Simulation summary

DFT-HSE06 gives Gd2Mn2O7 in Fd-3m a calculated band gap of 2.48 eV. DFT-r2SCAN predicts that yttrium sesquiselenide in C2/m has a total magnetic moment per atom of 0.00 μ_B/atom.